HSE06 with independent particles gives CsLiCrO4 in F-43m, No. 216 an Abbe number from the HSE06 band structure of 20.0, an electronic dielectric constant ε_∞ (HSE06, IPA) of 3.11 and an α at 193 nm based on the HSE06 electronic structure of 64.64 per μm.

DFT (r2SCAN) predicts that ZrTiAs in I4/mmm has a density ρ of 6.70 g/cm^3, an energy relative to competing phases of -86 meV per atom, an E_coh per atom of 5.50 eV per atom and a density of states at the Fermi level of 0.46 per eV per atom.